DFT results

* BN (F-43m), N PKA, PKA bonded to 4 B, 184-atom supercell, 0 K, recoil along [0.75 0.4 1], 54° from the direction to a bonded neighbor, impact parameter 0.9 Å relative to the N atom 2.4 Å ahead: r2SCAN molecular dynamics (remark: not checked against measurements) displacement threshold energy E_d for creating a stable defect of any kind 31.1 eV, threshold displacement energy for Frenkel pair formation (not necessarily involving the struck atom) 31.1 eV